DFT results

Within PBEsol, a neutral N vacancy in Mn3AuN (space group Pm-3m) (35-atom cell) (remark: not the ground state) is found to have a density of states within about 0.4 eV of the Fermi energy of 0.804 states/eV per atom, a spin polarization around the Fermi energy of -12.94 %, a net spin magnetic moment per cell of 66.12 Bohr magnetons and a maximum site-projected spin moment of 2.942 Bohr magnetons.

A (0 0 1) slab of Sr2P (space group Fd-3m) (t_film = 12.5 Å) was studied in r2SCAN, where its surface energy equals 0.45 J m⁻².

Within r2SCAN, a (010) film of InBi (about 8 Å thick (on the ordered crystal's own axes), with Tl for the outermost In) (remark: doubtful) is found to have a workfunction of 4.22 eV.

Within HSEsol, the (110) surface of Ca3PbH2 (space group Cmcm) (20.8 Å film) is found to have an ionization potential of 3.14 eV.

A neutral Al vacancy in Sc3AlN2 (space group P63/mmc) (48-atom cell, from the pure elements) was studied in HSE06 (remark: doubtful: it includes the strain energy of another functional's geometry), where its formation energy equals 2.40 eV.

A neutral As vacancy (site 2 of 3) in Ga7As3Sb4 (space group Cm) (42-atom cell) was studied in r2SCAN (remark: doubtful: a label or description may not fit the structure that was computed), where its avg. 1NN radial relaxation around the defect (+ outward, − inward) equals -0.639 Å.

Cl substituting for S (site 1 of 3) in Ta4MoS3Se7 (space group Cm) (1 in 9) was studied in r²SCAN+D3(BJ), where its substitution energy E_sub equals -0.56 eV.

The point defect W(Ti) in geikielite (TiMgO3) (sublattice concentration 1/8) was studied in r²SCAN+rVV10 (remark: doubtful: differences from other cells or methods may come from unequal k-meshes, smearings or other settings), where its maximum site-projected spin moment equals 0.742 Bohr magnetons.

Within HSE06, the (110) surface of Cu2HfS3 (space group C2/m) (7.2 Å film) is found to have an electron affinity (EA) of 3.98 eV.

Within HSE06, Pd2Sn (space group P-62m) is found to have a calculated E_gap of 0.00 eV. When Pd2Sn (C37, Pnma) is measured, the band gap is 0 eV (a metal, no gap).

Within HSE06, the point defect Sc(Hf) in InTiHf2C (space group P2/m) (sublattice concentration 1/12) is found to have a density of states within about 0.4 eV of the Fermi energy of 0.484 states/eV per atom.

Within r²SCAN+SOC, Sn substituting for Pb (6-fold site) in Pd3Pb2Se2 (space group R-3m) (1 in 8) is found to have a density of states within about 0.4 eV of the Fermi energy of 0.373 states/eV per atom.

Within GW (G0W0 from r²SCAN), CdLiAgSiSeS3 (space group P1) is found to have a calculated E_gap of 2.77 eV.

The (110) surface of Mg2Au3Bi (space group P4/mmm) (9.4 Å film) was studied in HSE06 (remark: doubtful), where its density of states within about 0.2 eV of the Fermi energy equals 0.260 states/eV per atom.

A (0 0 1) slab of Pd5CoFe6 (space group Immm) (t_film = 16.8 Å) was studied in r2SCAN, where its surface energy equals 1.83 J m⁻².

The point defect C(N) (3-fold site) in a sheet of W2N3 (sublattice concentration 1/21) was studied in LDA, where its density of states within about 0.4 eV of the Fermi energy equals 0.418 states/eV per atom.

The point defect In(Si) in SiWO5 (space group C2/c) (sublattice concentration 1/4) was studied in TASK, where its net spin magnetic moment per cell equals 1 Bohr magnetons and its maximum site-projected spin moment equals 0.121 Bohr magnetons.

Within WC, a (0 0 1) slab of Ni3Rh2 (space group Immm) (t_film = 6.4 Å) (remark: doubtful: it includes the strain energy of another functional's geometry) is found to have a surface energy of 2.71 J m⁻².

Within r²SCAN+D4, CdLi2SiS4 (space group I-4) is found to have a me* of 0.39 m_e.

A (1 1 0) slab of Al3ZnCo2 (space group P4/mmm) (t_film = 4.0 Å) was studied in r²SCAN+rVV10 (remark: doubtful), where its density of states within about 0.2 eV of the Fermi energy equals 0.363 states/eV per atom and its spin polarization around the Fermi energy equals -22.62 %.

Within PBEsol, V substituting for Ta in NiTa2O6 (space group P42/mnm) (1 in 8) is found to have a net spin magnetic moment per cell of 8 Bohr magnetons and a maximum site-projected spin moment of 1.554 Bohr magnetons.

Within r²SCAN+rVV10, Nb substituting for Ni in 2H-BaNiO3 (space group P63/mmc) (1 in 6) is found to have a net spin magnetic moment per cell of 1 Bohr magnetons and a maximum site-projected spin moment of 0.463 Bohr magnetons.

Within PBEsol, ZnMgSiO4 (space group Imma) is found to have an E_form of -2.38 eV atom⁻¹.

Within PBEsol, a (1 0 0) slab of ReCs2FBr5 (space group I4mm) (t_film = 11.2 Å) (remark: not the ground state) is found to have a magnetic moment per atom of 0.33 μB per atom.

The neutral point defect O(i) in ZnPt3Ca2 (space group R-3m) (24-atom host supercell) was studied in r2SCAN, where its density of states within about 0.4 eV of the Fermi energy equals 0.339 states/eV per atom.

Within HSE06, a (1 0 1) slab of Pd2Pt4Mg2B (space group I4/mmm) (t_film = 13.9 Å) is found to have a workfunction of 4.86 eV.

The point defect Au(Pd) in PdScP (space group P31m) (sublattice concentration 1/9) was studied in HSE06 (remark: doubtful: the average over energy may be far from the value at the Fermi level itself, and can even change the other way), where its density of states within about 0.4 eV of the Fermi energy equals 0.144 states/eV per atom.

Within PET-MAD-S 1.6 (machine-learned potential), BaIn2Te4 (space group I422) is found to have a V/N of 38.2 Å³ per atom.

GaAlAu2Ge2Se8 (space group C2) was studied in PET-MAD-S 1.6 (machine-learned potential), where its GH equals 20.34 GPa, its isotropic Young's modulus in the Voigt–Reuss–Hill (VRH) scheme equals 52.13 GPa, its highest phonon frequency at q = 0 for the cell used in the calculation equals 363.8 cm-1, its mixing energy relative to AuGaGeSe4 and AuAlGeSe4 in the I-4 structure equals 0.115 meV atom⁻¹, its Poisson's ratio (Hill) equals 0.282 and its longitudinal wave velocity of the polycrystalline aggregate equals 3.328 km s⁻¹.

A (0001) slab of Fe3Si (space group P6_3/mmc) (t_film = 8.1 Å) was studied in PBEsol, where its mean nearest-neighbour (NN) spacing equals 2.443 Å, its vertical distance between the film's topmost and bottommost nuclei equals 6.331 Å and its shortest interatomic contact equals 2.438 Å.

A (11-20) slab of InAuZr (space group P6_3mc) (t_film = 6.9 Å) was studied in HISS, where its workfunction equals 4.56 eV.

Within LDA, the point defect Ti(Al) (next to 1 Cl) in Al2Te2ClI (space group Cm) (sublattice concentration 1/12) is found to have a net spin magnetic moment per cell of 1 Bohr magnetons and a maximum site-projected spin moment of 0.839 Bohr magnetons.